The reaction Mo(CO)6 → Mo(CO)5* + CO on α-cristobalite SiO2(101) surface with 4.9 OCH3 groups per nm² (surface cell area 1.63 nm², p = 10 Pa) was studied in transition-state theory on r²SCAN+rVV10 (remark: this method missed its lab check on sticking probabilities; a lower, reacted state exists), where its log10 of the site-normalised net rate (s⁻¹) at 150 °C, parallel reactions not considered equals -10.8, its log10 of the site-normalised net rate (s⁻¹) at 250 °C, parallel reactions not considered equals -8.8, its log10 of the site-normalised net rate (s⁻¹) at 350 °C, parallel reactions not considered equals -7.4 and its log10 of the site-normalised net rate (s⁻¹) at 450 °C, parallel reactions not considered equals -6.4.
The reaction [C4H10Si]H* + HfCl4 → [C4H10Si]HfCl3* + HCl at a full inhibitor layer of butylsilane (bound by SiH3(nBu) → SiC4H11* + ½ H2; 4.7 per nm²), less one molecule per cell, on bare W(110) surface (surface cell area 1.48 nm², p = 10 Pa) was studied in transition-state theory on r²SCAN+rVV10 (remark: not checked against measurements; from a constrained structure, not a true saddle; the reference layer relaxed to a lower form; the top may be a constrained point on the way into the layer; with estimated vibrations), where its log10 of the site-normalised net rate (s⁻¹) at 150 °C, parallel reactions not considered equals -0.8, its log10 of the site-normalised net rate (s⁻¹) at 250 °C, parallel reactions not considered equals -0.8 and its log10 of the site-normalised net rate (s⁻¹) at 350 °C, parallel reactions not considered equals -0.9.
Within transition-state theory on r²SCAN+rVV10, the reaction Ru(tmm)(CO)3 → Ru(tmm)(CO)2* + CO (Ru(tmm)(CO)3 = tricarbonyl(trimethylenemethane)ruthenium) at a full inhibitor layer of butanethiol (bound by BuSH + OH* → C4H9S* + H2O; 4.1 per nm²), less one molecule per cell, on amorphous MoO3 with 4.1 OH/nm² (model of the native oxide on Mo) (surface cell area 1.46 nm², p = 10 Pa) (remark: not checked against measurements; from a constrained structure, not a true saddle; one patch of a glass that a learned potential made; with estimated vibrations) is found to have a log10 of the site-normalised net rate (s⁻¹) at 150 °C, parallel reactions not considered of -16.8, a log10 of the site-normalised net rate (s⁻¹) at 250 °C, parallel reactions not considered of -13.5 and a log10 of the site-normalised net rate (s⁻¹) at 350 °C, parallel reactions not considered of -11.2.
Within transition-state theory on rev-vdW-DF2//r²SCAN+rVV10, the reaction [C6H4FN]H* + Hf(NMe2)4 → [C6H4FN]Hf(NMe2)3* + HNMe2 (Hf(NMe2)4 = tetrakis(dimethylamido)hafnium) at a full inhibitor layer of FC6H4NH2 (bound by FC6H4NH2 + OH* → C6H5NF* + H2O; 3.3 per nm²), less one molecule per cell, on amorphous HfO2 with 6.7 OH per nm² (1.19 nm² cell, gas at 10 Pa) (remark: not checked against measurements; one patch of a glass that a learned potential made; other bonds change too; with estimated vibrations) is found to have a log10 of the site-normalised net rate (s⁻¹) at 150 °C, parallel reactions not considered of -6.0, a log10 of the site-normalised net rate (s⁻¹) at 250 °C, parallel reactions not considered of -6.0 and a log10 of the site-normalised net rate (s⁻¹) at 350 °C, parallel reactions not considered of -6.0.